DFT results

Formula & Space group & Case & Method & Remark & Result \\
\hline
Ca1 In1 Pt2 & P63/mmc & - & HSE06 & - & DOS within ~0.2 eV of EF 0.344 states/eV per atom \\
La2 Mg3 Zn3(11-20) surface & R3m & 7.5 Å thick & r2SCAN & - & mean nearest-neighbour (NN) spacing 2.989 angstrom; extent of the slab's atomic coordinates along the surface normal 6.194 angstrom; shortest interatomic distance 2.935 angstrom \\
Ag1 Ga1 S1 Te1(010) surface & Cc & 12.7 Å thick & HSE06 & - & ionisation energy 5.98 eV \\
rutile vanadium dioxide(100) surface & P42/mnm & 9.1 Å thick & r2SCAN & - & DOS within ~0.2 eV of EF 0.372 states/eV per atom; spin polarization near EF 100 %; largest on-site spin moment 1.455 μB \\
Nb4AlC2P & P-6m2 & Si substituting for Al, 1 in 4 & r2SCAN+D3(BJ)-ATM & - & DOS within ~0.4 eV of EF 0.366 states/eV per atom \\
Sb3 Te4 Y8 & C2/m & Nb substituting for Sb (site 1 of 2), 1 out of 6 & PBEsol & doubtful: the average over energy may be far from the value at the Fermi level itself, and can even change the other way & DOS within ~0.4 eV of EF 0.553 states/eV per atom \\
Mg1 Pt2 & I41/amd & - & HISS & - & DOS within ~0.4 eV of EF 0.291 states/eV per atom \\
As3 Bi1 Se6 & P21/m & Sb substituting for Se (site 2 of 6), 1 out of 24 & HSE06 & - & calculated energy gap between occupied and unoccupied states 0.000 eV \\
Ag2 B2 S1 Se3(100) surface & C2 & 13.5 Å thick & PBEsol+D3(BJ) & - & ionisation energy 5.66 eV \\
Cu2 Hg1 In2 S5 & Cm & - & r2SCAN & - & formation energy per atom -0.57 eV atom⁻¹ \\
Au2 Nb1(001) surface & Cmcm & 4.8 Å thick & r2SCAN & - & mean nearest-neighbour (NN) spacing 2.733 angstrom; extent of the slab's atomic coordinates along the surface normal 2.662 angstrom; shortest interatomic distance 2.488 angstrom \\
C2 Hf1 N5 Zr6 & Imm2 & B substituting for N (site 4 of 5), 1 out of 10 & HSE06 & - & ΔE_sub 2.41 eV \\